## substitutional defect W_Se in an unsupported 2H-MoSe2 sheet one monolayer thick
rev-vdW-DF2 results
most stable charge with Fermi level in mid gap: 0.00 e

## atomic chlorine adsorbed on suspended monolayer 2H-MoS2 subjected to 4% equibiaxial tension
dielectric-dependent range-separated hybrid r²SCAN results
most stable charge with Fermi level in mid gap: 0.00 e
highest stable charge: 1 e
lowest stable charge: -1 e

## Au adsorbed on free-standing single-layer 2H-WSe2 with 2% biaxial compressive strain
rev-vdW-DF2 results
most stable charge with Fermi level in mid gap: 0.00 e

## substitutional defect Pb_Te in an unsupported 2H-MoTe2 sheet one monolayer thick
HSE06 hybrid DFT results
remark: a charge is only barely stable
most stable charge with Fermi level in mid gap: 0.00 e
highest stable charge: 1 e
lowest stable charge: -1 e

## single Nb atom adsorbed on a suspended 2H-WS2 monolayer
rev-vdW-DF2 results
most stable charge with Fermi level in mid gap: 0.00 e